First-principles data

Task: estimate the hybrid DFT (HSE06) result for Cr_Bi in BiSbTe3 (P2/m) (ordered alloy) (remark: this charge state isn't settled).
Answer: nearest-neighbour distance dNN of Cr (neighbour: Te), charge 0 2.79 Å, off-center distance of the Cr dopant, charge state 0 0.31 Å, nearest-neighbour distance dNN of Cr (neighbour: Te), charge -1 2.83 Å and off-center distance of the Cr dopant, charge state -1 0.21 Å